compound & symmetry & case & theory & isotropic ¹³C hyperfine coupling constant [MHz] & b(¹³C) (where A∥ = a + 2b) [MHz] & integrated spin magnetization in the atom's Voronoi volume [electrons] \\
\hline
4H-SiC & - & Mg-Al pair (Mg_Si–Al_Si), 4H polytype, charge 0, spin 3/2, on the hexagonal site of Si and the quasi-cubic site of Si, about Cs symmetry, nucleus: C with 3 Si at 1.85 Å and 1 Al at 1.99 Å, 3.03 Å from the atom with the most spin & PBEsol on HSE06 geometries & 4.42 & 2.66 & 0.085 \\
C & Fd-3m & substitutional Ag atom (Ag_C), charge -1, spin 1, about C3v symmetry, nucleus: C with 4 C at 1.54 to 1.56 Å, 2.97 Å from the atom with the most spin, mean of 3 alike & DD-PBE0 on HSE06 geometries & 4.64 & -0.51 & 0.014 \\